Calculated properties

PBEsol on HSE06 geometries gives Be on Al's site next to Ca on Al's site in wurtzite AlN (space group P63mc) (charge -1, spin 1/2, about C1 symmetry, nucleus: Al with 4 N at 1.85 to 1.92 Å, 1.92 Å from the atom with the most spin) an aluminum-27 nuclear quadrupole coupling eQV_zz/h of 4.96 MHz and a Voronoi spin population of the atom of 0.004 electrons. r2SCAN on HSE06 geometries predicts that the H(i)-Zr(Al) complex in alpha-aluminium oxide (charge -2, spin 1, about C3 symmetry, nucleus: Al with 6 O at 1.83 to 2.02 Å, 3.44 Å from the atom with the most spin, mean of 3 alike) has an aluminum-27 nuclear quadrupole coupling eQV_zz/h of -7.48 MHz and a Voronoi spin population of the atom of 0.004 electrons.